Calculated properties

LaCuZn2 (space group Cmcm, orthorhombic)
functional: GGA-PBE
D_calc: 7.10 g/cm³
crystal binding energy relative to isolated atoms: 2.80 eV atom⁻¹
Fermi-level density of states: 0.52 per eV per atom